| crystal | symmetry | functional | m_h* (4° from a) [m₀] | m*_h,b [m₀] | valence-band hole effective mass at an angle of 4° to the reciprocal axis c* [m₀] |
|---|---|---|---|---|---|
| monoclinic ordered Rb1.5K0.5TlF3 | C2/m, monoclinic | r²SCAN | 2.6 | 3.0 | 25 |